First-principles data

| Formula | Case | Method | Remark | (+3/0) charge-transition level measured from the valence-band top of bixbyite In₂O₃ [eV] | (0/-1) charge-transition level measured from the valence-band top of bixbyite In₂O₃ [eV] |
|---|---|---|---|---|---|
| near-interface N_O defect in a-Al₂O₃/In₂O₃(001) (bixbyite) | 2.5 Å from interface 1, on the bixbyite In₂O₃ side | r2SCAN meta-GGA | one site in one model; the same calculation in HSE06 missed its lab check | 0.73 | 1.16 |